DFT results

At the HISS level, C4H5BrClN3 (P-1) shows a calculated E_g^dir of 3.834 eV.